Computed values

| crystal | system | method | remark | result |
|---|---|---|---|---|
| a-SiO₂ with 2.1 OSiMe3/nm² and 2.1 OH/nm² | O atom (in C2H4O; bonded to C, and to Si of the surface) of reacted MeCHO (turned into C3H7O (with CH3 from the slab, on Si)), adsorbate coverage of 0.69 per nm² | r2SCAN ΔSCF on r2SCAN+rVV10 geometries | its lab check passed, but had no case like this; one small patch, and a learned potential made the glass; the surface is metastable, as it has a lower form; other products may be lower | BE(O 1s) relative to E_vac of the surface prior to adsorption (single-line experimental calibration) 536.57 eV; O 1s core-level shift with respect to the substrate line -1.01 eV; O 1s core-level shift excluding final-state screening, relative to the same line of the substrate -0.99 eV; ΔBE_final(O 1s) vs. substrate peak -0.02 eV |
| (0001)-oriented hexagonal La₂O₃ with a hydroxylated surface carrying 10.0 OH sites per nm² | O atom (bonded to H and C, and to La of the surface; donating an H bond to O) of intact adsorbed HCOOH, adsorbate coverage of 0.83 per nm² | PBEsol ΔSCF on r2SCAN+rVV10 geometries | its lab check passed, but had no case like this; one of several forms of this termination; the surface is metastable, as it has a lower form; at best metastable, as a reacted form is lower; a bond of the surface opens; a little less sure, as it converged slowly | BE(O 1s) relative to E_vac of the surface prior to adsorption (single-line experimental calibration) 535.97 eV |
| hydroxylated α-Al₂O₃(0001) surface with 15.3 bridging OH groups per nm² | surface O atom (bonded to H and 2 Al, and to Al of the adsorbate; level with the adsorbate-free surface's top heavy atom) beside the adsorbed product of the step O-AlMeCl* + O3 → O-AlCl(CH2-OOOH)* (earlier: AlMe2Cl monomer binds at O-H and loses Me as CH4), adsorbate coverage of 0.73 per nm² | PBEsol ΔSCF on r2SCAN+rVV10 geometries | its lab check passed, but had no case like this; the product may have lower forms | BE(O 1s) relative to E_vac of the surface prior to adsorption (single-line experimental calibration) 536.62 eV; O 1s core-level shift with respect to the substrate line 2.28 eV |
| fluorinated monoclinic HfO2(-111), with 18.3 F per nm² | surface O atom (bonded to 3 Hf; 3.3 Å below the adsorbate-free surface's top heavy atom; one of 2 alike) beside intact adsorbed SiMe3(OMe), coverage 0.76 per nm² | HSE06 ΔSCF on r2SCAN+rVV10 geometries | its lab check passed, but had no case like this; the surface is metastable, as it has a lower form; a bond of the surface opens | BE(O 1s) relative to E_vac of the surface prior to adsorption (single-line experimental calibration) 537.52 eV; O 1s core-level shift with respect to the substrate line -0.42 eV |
| fluorinated wurtzite ZnO(10-10), with 11.9 F per nm² | surface O atom (bonded to 2 Zn, and to Hf of the adsorbate; 1.7 Å below the adsorbate-free surface's top heavy atom) beside intact adsorbed HfCl4, coverage 0.75 per nm² | PBEsol ΔSCF on r2SCAN+rVV10 geometries | its lab check passed, but had no case like this; the surface is metastable, as it has a lower form; at best metastable, as a reacted form is lower; a bond of the surface opens | BE(O 1s) relative to E_vac of the surface prior to adsorption (single-line experimental calibration) 537.40 eV; O 1s core-level shift with respect to the substrate line 0.21 eV |
| OH/H-terminated Ge(100)-(2×1) (one of each per dimer, all OH on the same side of the dimer row) | surface O atom (bonded to H, and to B of the adsorbate; donating an H bond to O; 0.5 Å above the adsorbate-free surface's top heavy atom) beside reacted BCl3 (split into BCl2HO (with OH from the slab, with no bond to the surface) and Cl (on Ge)), adsorbate coverage of 0.78 per nm² | HSE06 ΔSCF on r2SCAN+rVV10 geometries | its lab check passed, but had no case like this; other products may be lower | BE(O 1s) relative to E_vac of the surface prior to adsorption (single-line experimental calibration) 536.97 eV |
| hydroxylated monoclinic ZrO2(-111), with 4.5 bridging OH per nm² | surface O atom (bonded to 3 Zr, and to Zn of the adsorbate; 1.2 Å below the adsorbate-free surface's top heavy atom) beside intact adsorbed ZnEt2, coverage 0.75 per nm² | HSE06 ΔSCF on r2SCAN+rVV10 geometries | its lab check passed, but had no case like this; a bond of the surface opens | BE(O 1s) relative to E_vac of the surface prior to adsorption (single-line experimental calibration) 534.37 eV; O 1s core-level shift with respect to the substrate line -0.27 eV |
| bare β-Ga₂O₃ (010) surface | surface O atom (bonded to H and 2 Ga; level with the adsorbate-free surface's top heavy atom) beside reacted H2 (split into H (on Ga) and H (on O)), adsorbate coverage of 0.73 per nm² | r2SCAN ΔSCF on r2SCAN+rVV10 geometries | its lab check passed, but had no case like this; the surface is metastable, as it has a lower form; other products may be lower | BE(O 1s) relative to E_vac of the surface prior to adsorption (single-line experimental calibration) 538.33 eV; O 1s core-level shift with respect to the substrate line 1.99 eV; O 1s core-level shift excluding final-state screening, relative to the same line of the substrate 1.26 eV; ΔBE_final(O 1s) vs. substrate peak 0.73 eV |
| bare bixbyite In2O3(111) | O atom (bonded to H and C, and to In of the surface; donating an H bond to O) of intact adsorbed hexafluoroacetylacetone (enol), coverage 0.56 per nm² | HSE06 ΔSCF on r2SCAN+rVV10 geometries | its lab check passed, but had no case like this | BE(O 1s) relative to E_vac of the surface prior to adsorption (single-line experimental calibration) 538.04 eV; O 1s core-level shift with respect to the substrate line 3.13 eV |
| hydroxylated anatase TiO₂(001) at a terminal OH coverage of 4.7 nm⁻² | surface O atom (bonded to H and Ti, and to Hf of the adsorbate; 0.3 Å above the adsorbate-free surface's top heavy atom) beside intact adsorbed HfF4, adsorbate coverage of 0.78 per nm² | PBEsol ΔSCF on r2SCAN+rVV10 geometries | its lab check passed, but had no case like this; the real surface's full reconstruction is left out | BE(O 1s) relative to E_vac of the surface prior to adsorption (single-line experimental calibration) 537.27 eV; O 1s core-level shift with respect to the substrate line 1.58 eV |